hydroxyl-terminated bixbyite In2O3(111) with 3.4 bridging OH groups per square nanometer, surface In atom (bonded to 5 O, and to O of the adsorbate; 1.2 Å below the adsorbate-free surface's top heavy atom; In-O 2.10 to 2.34 Å, In-adsorbate O 2.33 Å) beside intact adsorbed HCOOH, at a coverage of 0.56/nm²; HSE06 ΔSCF on r2SCAN+rVV10 geometries (remark: its calibration, in a metal, may not carry over; at best metastable, as a reacted form is lower); core-level In 3d5/2 binding energy (from the vacuum level of the adsorbate-free surface, calibrated to one measured line): 448.40 eV
hydroxylated wurtzite ZnO(0001), with 5.6 bridging OH per nm², In atom (in C4H10In; bonded to 2 C, and to 2 O of the surface) of the adsorbed product of the step O-H* + InEt3 → O-InEt2* + C2H6, coverage 0.92 per nm²; PBEsol ΔSCF on r2SCAN+rVV10 geometries (remark: its lab check passed, but had no case like this; the slab has an unscreened polarization field; the slab's own field lowers the top's lines by roughly 0.2 eV against the substrate's; its calibration, in a metal, may not carry over; the product may have lower forms); core-level In 3d5/2 binding energy (from the vacuum level of the adsorbate-free surface, calibrated to one measured line): 447.27 eV